Simulation summary

PBEsol on HSE06 geometries predicts that a defect pair of a substitutional Se dopant and a substitutional In dopant in c-Si (charge 0, spin 1/2, about C3v symmetry, nucleus: In with 3 Si at 2.51 Å and 1 Se at 2.74 Å, part of the defect, 4.12 Å from the atom with the most spin) (remark: probably depends on the cell's size) has a net spin on the atom (in its Voronoi cell) of 0.019 electrons. PBEsol on HSE06 geometries predicts that Ti on Hf's site next to a vacancy of O in HfO2 (Pca21) (charge -1, spin 1/2, on the O site with 4 Hf at a mean 2.18 Å, about C1 symmetry, nucleus: Ti with 6 O at 1.99 to 2.56 Å, part of the defect and with the most spin) (remark: the electron may be partly the host's own) has a net spin on the atom (in its Voronoi cell) of 0.773 electrons. PBEsol on HSE06 geometries predicts that a defect pair of interstitial O and Hf replacing Ga in β-Ga₂O₃ (charge 0, spin 1/2, on the Ga site with 6 O at a mean 2.00 Å, about C1 symmetry, nucleus: Hf with 7 O at 2.04 to 2.22 Å, part of the defect, 2.08 Å from the atom with the most spin) (remark: this charge is never the stable one) has a net spin on the atom (in its Voronoi cell) of -0.008 electrons. r²SCAN on HSE06 geometries gives a defect pair of F at an interstitial site and S replacing C in 4H-SiC (4H polytype, charge 0, spin 1/2, on the hexagonal site of C, about Cs symmetry, nucleus: Si with 4 C at 1.88 to 1.89 Å, 2.73 Å from the atom with the most spin) (remark: probably depends on the cell's size) a net spin on the atom (in its Voronoi cell) of 0.052 electrons. DD-PBE0 on HSE06 geometries predicts that a defect pair of Zr replacing Al and Cl replacing O in alpha-Al₂O₃ (charge +1, spin 1/2, about C1 symmetry, nucleus: Al with 5 O at 1.77 to 2.03 Å and 1 Cl at 2.13 Å, 4.09 Å from the atom with the most spin) has a net spin on the atom (in its Voronoi cell) of 0.009 electrons. DD-PBE0 on HSE06 geometries gives Sc on Hf's site next to interstitial H in HfZrO4 (Pc) (polar orthorhombic phase, Hf and Zr in alternate (001) planes, charge -1, spin 1/2, about C1 symmetry, nucleus: Zr with 7 O at 2.05 to 2.25 Å, 3.54 Å from the atom with the most spin) (remark: this charge is never the stable one) a net spin on the atom (in its Voronoi cell) of 0.018 electrons. DD-PBE0 on HSE06 geometries predicts that Pd on Zr's site in monoclinic ZrO2 (P21/c) (charge -1, spin 1/2, about C1 symmetry, nucleus: Zr with 7 O at 2.00 to 2.32 Å, 3.94 Å from the atom with the most spin) has a net spin on the atom (in its Voronoi cell) of 0.010 electrons. PBEsol on HSE06 geometries gives a vacancy of Ga next to interstitial H in zinc-blende GaP (F-43m) (charge -1, spin 1/2, about Cs symmetry, nucleus: P with 4 Ga at 2.36 to 2.38 Å, 3.8 Å from the atom with the most spin) a net spin on the atom (in its Voronoi cell) of 0.038 electrons.